Crystal & Space group & Case & Theory & Remark & Result \\
\hline
added La atom in a-Al2O3 & - & in charge state +1, EF = (E_VBM + E_CBM)/2, averaged over the most favourable site per cell & PBEsol on r²SCAN geometries & not checked against measurements; a learned potential made the glass; charge or spin leaves the guest in some cells & solution energy relative to bulk La -1.43 eV; solution energy relative to a free lanthanum atom -6.17 eV \\
heavily germanium-doped GaN (P63mc, 6.25% of the nitrogen replaced, 2.7×10²¹ dopant atoms/cm³) & - & regularly spaced neutral dopants, constrained to the pristine r2SCAN cell, no SO coupling & r²SCAN & not checked against measurements & total magnetic moment per dopant 0.53 μB; local magnetic moment of Ge 0.15 μB; magnetic moment on the neighbours of Ge 0.09 μB \\
gaseous trihydrido(trimethylamine)aluminium (AlH3(NMe3)) & - & C atom (bonded to 3 H and N; one of 3 alike), isolated molecule & r²SCAN+rVV10 & - & C-H bond distance 1.09 angstrom; C-N bond distance 1.48 angstrom \\
hexagonal AlV2C & P63/mmc, hexagonal & vacancy-mediated migration of Cu, occupying the Al lattice site, associated with a missing Al atom & optB86b-vdW on r²SCAN geometries & the same calculation in r2SCAN missed its lab check; diffusion in real samples may be far faster & Q with thermal equilibrium vacancies (relative to bulk Al) 3.76 eV \\
ceria (CeO2) & - & W_i center, at the chemical-potential limit giving the lowest formation energy, Δμ(W) = -0.29 eV (elemental reference) & r²SCAN with HSE06 band edges & a lower state may be missing; not checked against measurements & energy of formation for net charge +3 with the electron chemical potential at the VBM -5.77 eV; energy of formation for net charge +2 with the electron chemical potential at the VBM -3.86 eV \\
a-InGaO (In:Ga = 1:2) & - & O atom (bonded to 2 In and 1 Ga; 3.35 Å from the defect) at an O vacancy holding two H (charge 0; as two H on metals; the missing O was bonded to 1 In and 2 Ga; nearest metals Ga at 1.9 Å, In at 2.4 Å, In at 3.1 Å, Ga at 3.3 Å and Ga at 3.4 Å) & r²SCAN & not checked against measurements; a learned potential made the glass; includes a lasting rearrangement of the glass; with the core hole its sign may differ & initial-state O 1s core-level binding energy shift relative to the O average in the defect-free film -0.55 eV; O 1s BE shift (initial state only, same atom, defective minus pristine) -0.11 eV \\
amorphous Ta2O5 surface with an OH density of 4.7 nm⁻² & - & reaction O-H* + Hf(MeCp)2Me2 → O-Hf(MeCp)2Me* + CH4 (Hf(MeCp)2Me2 = dimethylbis(methylcyclopentadienyl)hafnium), 1.27 nm² slab cell, gas phase at 10 Pa & transition-state theory on ωB97M-V//r²SCAN+rVV10 & not checked against measurements; one patch of a glass that a learned potential made; the slab has a lower form & Arrhenius desorption energy E_des of the gaseous product, T = 250 °C 0.16 eV; log10 k in s⁻¹ for the product desorption step at 250 °C 11.6 \\
OH-terminated amorphous SiO2 (4.1 OH nm⁻²) & - & C atom (in a molecule with no bond to the surface; bonded to H and 2 C; one of 5 alike) of intact adsorbed PhSH, surface concentration Γ = 0.69 nm⁻² & PBEsol ΔSCF on r²SCAN+rVV10 geometries & not checked against measurements; one small patch, and a learned potential made the glass; the surface is metastable, as it has a lower form & core-level C 1s binding-energy shift (relative to C bonded to H and 2 C in gaseous PhSH, 1.39 and 1.39 Å from its heavy neighbours) -0.79 eV \\
a-GaZnO (Ga:Zn = 1:1) & - & Zn atom (bonded to 4 O and 1 H; to 4 O without the defect; 1.63 Å from the defect) at an O vacancy holding one H (charge +1; as H on metal; the missing O was bonded to 1 Ga and 3 Zn; nearest metals Zn at 1.7 Å, Zn at 1.8 Å, Zn at 2.6 Å, Ga at 3.2 Å and Ga at 3.2 Å) & LAK on r²SCAN geometries & such values missed their lab check; a learned potential made the glass; includes a lasting rearrangement of the glass & ⁶⁷Zn quadrupole coupling C_Q (eQV_zz/h) 10.7 MHz \\
wurtzite AlN & P63mc, hexagonal & Mn_Al center & r²SCAN & - & on-site magnetic moment of Mn in the 0 charge state, integrated over the PAW sphere 3.58 μB; on-site magnetic moment of Mn in the -1 charge state, integrated over the PAW sphere 4.27 μB \\
elementary step cyclo[CCHCHCHCHCH]* → cyclo[CCCHCHCHCH]* + H* on the Mo(110) surface & - & - & RPBE//rev-vdW-DF2 & not checked against measurements & surface reaction energy ΔE, each adsorbate in its own cell -0.77 eV \\
triclinic ordered Hf0.5Zr0.5O2 & P-1, triclinic & Br_O center, ordered alloy, 2i site coordinated by 1 Hf, 2 Zr and 1 O, mean distance 2.20 Å & r²SCAN with HSE06 band edges & a further charge may be stable; this method missed its lab check & maximum stable charge state, q_max 1 e; lowest stable net charge 0.00 e \\
gaseous FeBr(CO)3 & - & name: bromotricarbonyliron & r²SCAN-D4//ωB97X-D3(BJ) & a ground state's spin is unsure & quartet–doublet electronic energy gap (EQ − ED) 0.33 eV \\
In-Ga-Zn oxide (amorphous, 2:1:1 metal atomic ratio) & - & O atom (bonded to 1 In, 1 Ga and 2 Zn; 2.97 Å from the defect) at an O vacancy holding two H (charge +2; as one H on metal and a hydroxyl; the missing O was bonded to 4 In; nearest metals In at 2.0 Å, In at 2.3 Å, In at 2.4 Å, In at 2.7 Å and In at 3.6 Å) & HSE06 on r²SCAN geometries & such values missed their lab check; a learned potential made the glass & ¹⁷O quadrupolar coupling constant C_Q 3.15 MHz \\
amorphous SiOCN with 11% H (modelled as Si40O40N18C10H14) & - & reaction Si-N + H2 → Si-H + H-N of one molecule with one Si-N bond, at one 1.73 Å bond picked as typical, with the attacked Si bonded to 2 O, 1 N and 1 C, and the leaving N to 3 Si at angles of 116° and 118° to the bond & r²SCAN+rVV10 & the glass is a bond-switching model & zero-point energy correction to the pre-reaction complex energy (relative to the free gas and the empty glass) 0.03 eV \\
CH3NC(CH3)NCH2 adsorbed on Al/Sc-terminated Al3Sc(111) precovered with 12.1 N per nm² & - & 1.16 nm² cell & rev-vdW-DF2 & the surface itself rearranges; the layer has a lower arrangement that the search missed; may include a further rebuilding of the surface & shortest interfacial C–Al bond, adsorbate C to surface Al 2.00 angstrom; shortest interfacial N–Al bond, adsorbate N to surface Al 1.96 angstrom; shortest interfacial N–Sc bond, adsorbate N to surface Sc 2.26 angstrom; largest C-N bond length inside the adsorbate 1.51 angstrom; d(C–C) in the adsorbate 1.50 angstrom \\
cubic CoSi & P213, cubic & freestanding 0.66 nm thick membrane with (100) surface orientation, made, 12-atomic-layer slab, both surfaces Co/Si-terminated and cut 0.87 Å above the next Co/Si layer, ordered H adlayer on the top surface at 5.2 atoms/nm² & r²SCAN & magnetic here, unlike the bulk, perhaps spuriously & z(H) − z(highest film atom) 1.10 angstrom; minimum distance between adsorbed H and its nearest Co neighbor 1.66 angstrom; minimum distance between adsorbed H and its nearest Si neighbor 1.67 angstrom \\
dissociation of adsorbed SiCl4 into SiCl3* and Cl* on Si-terminated CoSi2(111) & - & - & RPBE//rev-vdW-DF2 & - & transition-state energy referenced to the vapor-phase reactant 1.62 eV \\
cubic Co & Fm-3m, cubic & freestanding 1.4 nm thick membrane with (111) surface orientation, made, 7 monolayers & r²SCAN on rescaled PBEsol geometries & not checked against measurements & energy per atom relative to the bulk crystal at 0 K 0.227 eV/atom; energy relative to bulk, normalised to the nominal surface area (T = 0 K) 2.38 J/m2 \\
Ag diffusion along the Σ9 (221)[1-10] symmetric tilt grain boundary in fcc Cu & - & - & RPBE & the same calculation in r2SCAN missed its lab check & activation energy Q for diffusion parallel to [11-4], incl. any defect formation 0.98 eV \\
amorphous InGaZnO4 cooled from the melt at 270 K/ps & - & O atom (bonded to 2 In, 1 Ga and 1 Zn at 1.90 to 2.23 Å), quenched, defect-free, sample ID 1 & LAK on r²SCAN geometries & such values missed their lab check; a learned potential made the glass & ¹⁷O quadrupolar coupling constant C_Q 2.08 MHz \\
slab of Si(111) whose top-layer atoms are each capped with one F & - & etch step (*Si)3SiF + H2O(g) → (*Si)3Si(OH) + HF(g) (H2O replacing F), lateral cell size: 1.15 nm² & transition-state theory on HSE06-D3(BJ)//r²SCAN+rVV10 & r2SCAN+rVV10 missed its lab check on barriers & common logarithm of the rate in s⁻¹ per empty site for crossing the barrier from the gas at 1 Torr and 25 °C -10.5; common logarithm of the rate in s⁻¹ per empty site for crossing the barrier from the gas at 1 Torr and 250 °C -5.2; common logarithm of the rate in s⁻¹ per empty site for crossing the barrier from the gas at 1 Torr and 600 °C -2.2; log10 of the elementary-step rate constant in s⁻¹ from the adsorbed state at T = 25 °C -3.0 \\
isolated slab with 6 metal-atom layers built from bulk ferroelectric Pca21 ZrO2 in the (010) orientation & - & c as the polar axis, 1 O removed from each side per 27 Å² cell, 2 Cl added for every O removed & HSE06 on r²SCAN+rVV10 geometries & not checked against measurements & γ_surf (mean of both faces, relative to the crystal and free HCl and H2O at 0 K) 0.9 J/m2; relative energy ΔE with the bulk m-phase (P21/c) and isolated HCl and H2O at 0 K as reference states 319.6 meV per cation; parent bulk phase energy with the monoclinic (P21/c) bulk set to zero 62.7 meV per cation; formation energy of the Cl-substituted slab from the clean slab and HCl with loss of H2O, per O replaced by 2 Cl (negative if favourable) -1.379 eV; magnitude of the vacuum potential step across the slab 0.00 eV; ΔIP vs. bare film (bulk VBM reference, mean of both surfaces) 1.28 eV \\
electron-impact fragmentation of InHI2 gas into the cation InHI⁺ and the atomic anion I⁻ & - & - & r²SCAN-D4//ωB97X-D3(BJ) & not checked against measurements & thermochemical threshold at 0 K 6.91 eV \\
hexagonal Hg & P6/mmm, hexagonal & r2SCAN-relaxed structure & LAK + Boltzmann transport with a constant mean free path & the same calculation in r2SCAN missed its lab check; the lattice has imaginary phonons at 295 K in one or more functionals & apparent carrier density 1/(e·abs(⟨RH⟩)) at 295 K 0.491 ×10²² cm⁻³; μH/λ at 295 K (mean free path λ in nm) 3.44 cm²/(V s) \\
amorphous HfO2 surface with an OH density of 6.7 nm⁻² & - & reaction O-H* + Hf(NEtMe)4 → O-Hf(NEtMe)3* + HNEtMe (Hf(NEtMe)4 = tetrakis(ethylmethylamido)hafnium) at a full inhibitor layer of (dimethylamino)trimethylsilane (bound by SiMe3(NMe2) + H* → SiC3H9* + C2H7N; 2.5 per nm²), less one molecule per cell,, 1.19 nm² periodic slab model & optB88-vdW//r²SCAN+rVV10 & not checked against measurements; one patch of a glass that a learned potential made; the top may be a constrained point on the way into the layer & TS energy relative to separated reactants -0.76 eV; increase in TS energy caused by the inhibitor, relative to the uninhibited surface, each at its best site 1.42 eV \\
the gas-phase ligand exchange TaBr5 + Al(C2H5)3 → Ta(C2H5)Br4 + Al(C2H5)2Br & - & - & ωB97X-D3(BJ) & - & length of the first reactant's tantalum–bromine bond undergoing reaction 2.46 angstrom; first-reactant Mayer bond order for the Ta–Br bond that undergoes reaction 1.15; atomic charge of Ta in the first reactant from Hirshfeld population analysis 0.48 e; length of the reacting Al–C bond in the second reactant 1.96 angstrom; Mayer bond order of the reacting Al-C bond in the second reactant 1.03; aluminum partial charge in reactant 2 (Hirshfeld scheme) 0.57 e \\
polar orthorhombic (Pca21) ZrO2 with Y on 6.25% of the cation sites and compensating vacancies on 1.56% of the O sites & - & (001) film, εxx = εyy = 0%, single SQS cell (Zr30Y2O63), lowest unconstrained switching pathway found, 32 f.u. switched & r²SCAN & not checked against measurements & energy barrier to polarisation reversal, ΔEb 28.1 meV per formula unit \\
free-standing (110) film of 11 cation layers cut from zinc blende (F-43m) GaN & - & hkl relative to a 4.5 Å × 4.5 Å × 4.5 Å cell, unpassivated & one-shot HSE06 on r²SCAN+rVV10 orbitals and geometries & not checked against measurements & γ_surf (mean of both faces) 1.9 J/m2; E_rel (ref. bulk WZ, P63mc) 332.9 meV per cation; energy of the crystal that it was cut from relative to the bulk wurtzite (P63mc) phase 17.9 meV per cation \\
hydroxylated anatase TiO2(001) surface (4.7 terminal OH/nm²) & - & O atom (in Cl2HOTi; bonded to H and Ti, and to Ti of the surface) of the adsorbed product of the step O-TiCl3* + H2O → O-TiCl2(OH)* + HCl (earlier: TiCl4 binds at O-H and loses Cl as HCl), surface concentration Γ = 0.78 nm⁻² & HSE06 ΔSCF on r²SCAN+rVV10 geometries & not checked against measurements; the real surface's full reconstruction is left out; the product may have lower forms & O 1s BE shift from O with 2 bonded H neighbors in H2O vapor -2.18 eV \\
neutral Si–N hydrolysis of Si(NHSiH3)F2-NHSiH3 (Si3N4 cluster model) in water & - & extra explicit H2O: 3, medium: pure water, mechanism: associative & r²SCAN-D4/SMD//B3LYP-D4 & this method missed its lab check; in ωB97M-V/SMD it lies below a neighboring minimum, so is no barrier from that side & ΔG(separated reactants → TS2) at 25 °C (H transfer) 19.2 kJ mol⁻¹; TS3 free energy referenced to the free reactants (H transfer, 25 °C) 15.7 kJ mol⁻¹ \\
In-Ga-Zn oxide (amorphous, 1:3:2 metal atomic ratio) & - & Zn atom (bonded to 4 O; 2.57 Å from the defect) at an O vacancy holding two H (charge 0; as two H on metals; the missing O was bonded to 1 In, 1 Ga and 2 Zn; nearest metals Zn at 1.7 Å, Ga at 1.9 Å, Zn at 2.3 Å, In at 2.4 Å and Zn at 3.5 Å) & LAK on r²SCAN geometries & such values missed their lab check; a learned potential made the glass & ⁶⁷Zn quadrupole coupling C_Q (eQV_zz/h) 19.2 MHz \\